Calculated properties

Within LDA, a Hg dopant on an Ag site in Ag2ClBr [R-3m] (1 in 14) (remark: doubtful) is found to have a substitution energy of 0.42 eV.
Within MS2, a (10-10)-oriented surface of fully lithiated graphite (LiC6) (11.2 Å film) is found to have a density of states within about 0.2 eV of the Fermi level of 0.260 states/eV per atom.
a (11-20)-oriented PTaC2 surface [R3m] (9.1 Å film) was studied in GGA-PBE, where its work function equals 3.73 eV.
Within LDA (VWN), Ca6SnGeO2 [Fm-3m] (remark: doubtful: it includes the strain energy of another functional's geometry) is found to have an energy of mixing from Ca3SnO and Ca3GeO in the Pm-3m structure of 4.768 meV/atom.
A Si dopant on an Al site in AlN (aluminum nitride) [R3m] (under +2.25% of biaxial strain in the (111) plane, 1 in 16) was studied in GGA-PBEsol, where its lattice constant a equals 3.165 Å, its lattice constant c equals 7.478 Å, its mean distance from the doped site to its 4 nearest neighbours equals 1.803 Å and its change in volume per atom equals -0.562 %.
Within GGA-PBEsol, Ge3Si [R-3m] is found to have a calculated widest gap near the Fermi level of 0.264 eV and a calculated gap between filled and empty levels of 0.264 eV.
Within SevenNet-l3i5 (machine-learned potential), a (100)-oriented CuSnO2 surface [P4/nmm] (7.6 Å film) is found to have a surface energy of 0.45 J/m².
Within r2SCAN+rVV10, a two-dimensional (2D) nanosheet of NbSnS2Se2 [Pm] (3 layers) is found to have a density of states within about 0.2 eV of the Fermi level of 0.373 states/eV per atom.
Within GGA-PBEsol, W2NiCuAl4 [P4/mmm] is found to have a lattice constant a of 3.804 Å and a lattice constant c of 7.675 Å.
Within PET-OMAD-S (machine-learned potential), a (10-10)-oriented HfTi2N3 surface [P-3m1] (5.4 Å film) is found to have a surface energy of 3.03 J/m².
Within GGA-PBEsol, YAlSc8N10 [Cmmm] is found to have a volume of 11.3 Å³ per atom.
a (110)-oriented SrCu2N2 surface [P2/m] (7.5 Å film) was studied in GGA-PBE, where its surface energy equals 0.24 J/m².